First-principles data

* Ru2PtNiSi4 in Amm2: PET-OMat-S (machine-learned potential) lowest zone-centre optic mode frequency (negative when imaginary) 89.89 cm⁻¹
* CuGe2Ni5 in R-3m: PET-OMat-S (machine-learned potential) lowest zone-centre optic mode frequency (negative when imaginary) 70.02 cm⁻¹
* LuZrSbO6 in P312: r2SCAN lowest zone-centre optic mode frequency (negative when imaginary) 87.09 cm⁻¹
* Ag3Hg in Pm-3m: PBEsol lowest zone-centre optic mode frequency (negative when imaginary) 87.69 cm⁻¹
* C12H12N2Te2 in P-1, at 2 GPa: rVV10 lowest zone-centre optic mode frequency (negative when imaginary) 51.61 cm⁻¹
* In5Ni2 in C2/m: SevenNet-0 (machine-learned potential) lowest zone-centre optic mode frequency (negative when imaginary) 12.86 cm⁻¹
* GaGeKO4 in I-4: PBEsol lowest zone-centre optic mode frequency (negative when imaginary) 115.3 cm⁻¹
* inverse perovskite InLa3N, under biaxial strain of +4.5% in the (001) plane: AM05 lowest zone-centre optic mode frequency (negative when imaginary) 76.28 cm⁻¹
* Mo2NiW2 in P1: EAM (force field) lowest zone-centre optic mode frequency (negative when imaginary) 128.4 cm⁻¹
* InBr (indium(I) bromide) in Cmcm, under biaxial strain of -3% in the (010) plane: PET-OMAD-S+D3(BJ) (machine-learned potential) lowest zone-centre optic mode frequency (negative when imaginary) 28.41 cm⁻¹
* GaN2Sc in R-3m, constrained to the InGaN2 lattice: SevenNet-0 (machine-learned potential) lowest zone-centre optic mode frequency (negative when imaginary) -101.2 cm⁻¹
* Br3TlYb in Pm-3m: PBEsol lowest zone-centre optic mode frequency (negative when imaginary) -39.83 cm⁻¹, mean clamped-ion dielectric constant 3.903, direction-averaged n(0) 1.976, birefringence Δn (ne − no) 0.000
* Mo3RhV4 in P4/mmm: PET-OMat-S (machine-learned potential) lowest zone-centre optic mode frequency (negative when imaginary) 63.97 cm⁻¹
* Be4MgTe5 in I-4m2: GFN1-xTB (tight binding) lowest zone-centre optic mode frequency (negative when imaginary) 63.02 cm⁻¹
* AlAsInP in Pmm2: MACE-MPA-0 (machine-learned potential) lowest zone-centre optic mode frequency (negative when imaginary) 84.89 cm⁻¹
* TaU2 in P6/mmm: r2SCAN lowest zone-centre optic mode frequency (negative when imaginary) 95.03 cm⁻¹
* LiO6RuSc2 in C2/m: SevenNet-l3i5 (machine-learned potential) lowest zone-centre optic mode frequency (negative when imaginary) 60.19 cm⁻¹
* SnF4 (tin(IV) fluoride) in C2/c, at p = 4 GPa: PET-OMat-S+D3(BJ) (machine-learned potential) lowest zone-centre optic mode frequency (negative when imaginary) 114.6 cm⁻¹
* WPd2Au in R-3m: PET-MAD-S 1.6 (machine-learned potential) lowest zone-centre optic mode frequency (negative when imaginary) 47.69 cm⁻¹
* Ag2Ti3 in I4/mmm: PBEsol lowest zone-centre optic mode frequency (negative when imaginary) 124.9 cm⁻¹
* Gd2InZn2 in P4/mbm: MACE-MPA-0 (machine-learned potential) lowest zone-centre optic mode frequency (negative when imaginary) 54.15 cm⁻¹
* Mg3Zr4Al in P4/mmm: PBEsol lowest zone-centre optic mode frequency (negative when imaginary) 80.11 cm⁻¹
* CoHf4Ir2 in R-3m: PET-OMat-S (machine-learned potential) lowest zone-centre optic mode frequency (negative when imaginary) 74.03 cm⁻¹
* Hg3Se2Te in P31m: Stillinger-Weber (force field) lowest zone-centre optic mode frequency (negative when imaginary) 42.48 cm⁻¹